r²SCAN gives Mo2VReTe8 [Pmm2, #25] a density of states within about 0.4 eV of the Fermi energy of 0.307 states/eV per atom, a spin polarisation near the Fermi level of -2.02 % and a highest spin moment of any atom of 1.282 μB.

GGA-PBEsol gives a Zn(Ni) center in γ′-trinickel aluminide (site fraction 1/24) a density of states within about 0.4 eV of the Fermi energy of 0.954 states/eV per atom, a spin polarisation near the Fermi level of -14.51 %, a total spin moment ms of the cell of 3.025 μB and a highest spin moment of any atom of 0.188 μB.

r²SCAN+SOC gives Ti4Mo3 [C2/m, #12] a density of states within about 0.4 eV of the Fermi energy of 1.393 states/eV per atom.

vdW-DF-cx gives Au4AgCu2 [Pbam, #55] a density of states within about 0.4 eV of the Fermi energy of 0.305 states/eV per atom.